At the HISS level, oxygen-vacancy–nitrogen complex near the interface of an amorphous Al2O3 film on amorphous InGaZn4O7 (d_int = 0.2 Å (in a-Al2O3, from interface #1)) (remark: one site in one model; the same calculation in HSE06 missed its lab check) shows a Fermi level above the amorphous InGaZn4O7 VBM at which charge states +1 and -1 have equal formation energy of 1.67 eV.
According to HSE06, O interstitial near the amorphous HfO2/amorphous InGaZn4O7 interface (host a-HfO2, depth from interface 1: 1.2 Å, bonded neighbors: 2 O at q = +2, 2 Hf and 1 Zn at q = -2) (remark: one site in one model; a metastable level; the glass itself may hold the carrier; its depth differs with its charge; this method missed its lab check) has a Fermi level above the amorphous InGaZn4O7 VBM at which charge states +2 and +1 have equal formation energy of 1.63 eV, a thermodynamic transition level (+2/+1), energy below the conduction band minimum of amorphous InGaZn4O7 of 0.84 eV, a Fermi level above the amorphous HfO2 VBM at which charge states +2 and +1 have equal formation energy of 1.37 eV and a thermodynamic transition level (+2/+1), energy below the conduction band minimum of amorphous HfO2 of 4.18 eV.